Computed values

α-cristobalite SiO2(101) with 4.9 single silanols per nm², band of the C-C stretch of CH bonded to two C and Ru (the lower in wavenumber of 2 such; one mode per cell) at the reacting site before the step O-Ru(C5H5)* + HCOOH → O-Ru(O2CH)* + CpH (earlier: RuCp2 binds at O-H and loses Cp as CpH), 1.6 nm² cell / r2SCAN+rVV10 / average length of the stretching bonds: 1.435 Å / Cartesian IFC between the bonded atoms in the bond direction: 27.6 eV/Å² / proportion of the band due to the named motion: 77 %